DFT results

Calculations on Pd3Mg9Sr in C2/m with DFT-r2SCAN yield a C_abs/V of a small sphere in water (400–700 nm) of 29 μm²/μm³ and a C_abs/V of a small sphere in water (700–1350 nm) of 2.4 μm²/μm³.
Calculations on In2O5As in P-1 with DFT-r2SCAN yield an energy offset between the first and second valence bands of 0.88 eV.